First-principles data

the (0001) face of α-quartz (SiO2), originally adsorbate-free and capped by Si-O-Si bridges, with 4.9 × 10¹⁴ O atoms/cm² each replaced by 2 F (1.44 nm² slab cell) was studied in r²SCAN+rVV10 (remark: a rebuilt layer, which a real surface needn't reach; from a provisional projection), where its average ICOHP of the F-Si bonds for added F coordinated to 1 Si equals -9.21 eV and its mean F-Si bond order (ICOBI) for added F bonded to 1 Si equals 0.69.